First-principles data

Q: What does r2SCAN on HSE06 geometries give for Ga on Zr's site next to N on O's site in monoclinic ZrO2 in P21/c (charge -1, spin 1/2, on the O site with 3 Zr at a mean 2.09 Å, about C1 symmetry, nucleus: O with 4 Zr at 2.13 to 2.30 Å, 3.06 Å from the atom with the most spin) (remark: this charge is never the stable one; in a test radical the isotropic part was over 25% off the all-electron value)?
A: The isotropic ¹⁷O HFCC is -4.93 MHz and the A_dip(¹⁷O) (A∥ = A_iso + 2A_dip) is -2.24 MHz.

Task: estimate the LDA result for tetragonal ZrO2:Si,Ce (P42/nmc, 3.12% Si and 3.12% Ce relative to all cations) (stress-free, one quasi-random Zr30SiCeO64 cell) (remark: the same calculation in r2SCAN+rVV10 missed its lab check).
Answer: mean static relative permittivity at constant strain 33.0, minimum principal value of the static relative permittivity tensor at fixed strain 27.4, intermediate principal static dielectric constant at constant strain 35.8 and largest eigenvalue of the static dielectric tensor at fixed strain 35.9

Q: What does PBEsol ΔSCF on r2SCAN+rVV10 geometries give for a Ti atom (in C6H18N3Ti; bonded to 3 N, and to O of the surface) of the adsorbed product of the step O-H* + Ti(NMe2)4 → O-Ti(NMe2)3* + HNMe2 on hydroxylated cubic bixbyite In2O3(111) (3.4 bridging OH/nm²) (coverage 0.56 per nm²) (remark: its lab check passed, but had no case like this; its calibration, in a metal, may not carry over; the product may have lower forms; less sure for a transition metal in a compound)?
A: The BE(Ti 2p3/2) relative to E_vac of the surface prior to adsorption (single-line experimental calibration) is 460.20 eV.

Task: estimate the r2SCAN+rVV10 result for a shorted capacitor of tetragonal (P4mm) PbTiO3 (001) between Rh(001) electrodes (16 cation planes thick, ending in TiO2 below and PbO above, fcc Rh strained to fit the film, abrupt single-domain model, polarized away from the top interface) (remark: not checked against measurements; carriers spilled into the film in r2SCAN+rVV10, so barriers and fields reflect a pinned band edge, not the interface).
Answer: zero-field P_⊥ of the film-center structure 65.3 μC/cm2 and electric displacement field (D) at the film midplane 62.7 μC/cm2

Task: estimate the RPBE//rev-vdW-DF2 result for the reaction Ni(CH2CHCH2)(Cp)* → Ni(CH2CCH2)(Cp)* + H* on Ni-terminated δ-Ni2Si(100) (axes b < a < c) precovered with 5.7 CH3 per nm² (1.05 nm² cell) (remark: the layer rearranges into a higher form than its reference, and a lower one may exist; the reactant is unbound in this method, so this means little).
Answer: activation energy from the adsorbed reactant 0.86 eV

Task: estimate the HSE06 ΔSCF on r2SCAN+rVV10 geometries result for a surface Ga atom (bonded to 3 N, and to S of the adsorbate; 0.1 Å below the adsorbate-free surface's top heavy atom) beside intact adsorbed EtSH on bare GaN(10-10) (coverage 1.01 per nm²) (remark: its lab check passed, but had no case like this; its calibration, in a metal, may not carry over; at best metastable, as a reacted form is lower).
Answer: BE(Ga 2p3/2) relative to E_vac of the surface prior to adsorption (single-line experimental calibration) 1121.94 eV

Q: What does harmonic transition-state theory on RPBE//rev-vdW-DF2 give for the elementary step HCOOH* → HCO* + OH* on Mo(110) at an O precoverage of 6.2 nm⁻² (1.12 nm² cell) (remark: the layer rearranges into a higher form than its reference, and a lower one may exist; any barrier to entering the layer is left out)?
A: The log10 of the probability of reaction per impinging gas molecule at 300 °C, provided the layer does not block it is -5.8.

Task: estimate the r²SCAN result for silver hopping between interstitial positions in hexagonal Ti3SiC2 in P63/mmc.
Answer: net Bader charge of the Ag atom in the transition state -1.05 e, Ag magnetic moment at the saddle point 0 μB, transition-state relaxation volume 16.2 Å³, closest Ag-Si contact in the saddle-point configuration 2.35 angstrom and closest Ag-Ti contact in the saddle-point configuration 2.65 angstrom

Q: What does r2SCAN+rVV10 give for Pt/Nb(110), single adatom at a close-packed step (remark: the program warned about an electronic state; the slab's magnetism may be an artefact)?
A: The energy at the lower step edge relative to the terrace is -0.556 eV.

Q: What does DD-r2SCAN give for a Pd_Mg center in rock salt MgO (net spin 1 μB at charge -1 and 0 μB at charge -2)?
A: The mass-weighted lattice relaxation ΔQ between the -1 and -2 charge states is 3.02 amu^½ Å and the peak atomic displacement for the -1/-2 charge-state pair is 0.24 angstrom.

Task: estimate the PBEsol on r2SCAN geometries result for an excess Co atom in non-crystalline MgSiO3 (charge +1, mean over cells) (remark: not checked against measurements; a learned potential made the glass).
Answer: E_m for migration 10 Å away from the lowest-energy site 1.66 eV

Q: What does DD-RSH-CAM give for Cd on Hf's site in 1T-HfS2 in P-3m1 (remark: not converged with the cell's size; a charge may not be stable)?
A: The E_ZPL (electron capture, initial charge -1) is 1.45 eV, the relaxation energy for electron capture in charge state -1 is 0.28 eV, the mean phonon energy of the q → q − 1 electron-capture transition with q = -1 is 25 meV, the lower bound to the Huang-Rhys S factor for electron capture at a centre in charge state -1 is 11.1, the classical barrier for nonradiative electron capture in the -1 charge state is 1.21 eV and the PL band maximum ħω_max for radiative capture of a CBM electron in charge state -1 is 1.17 eV.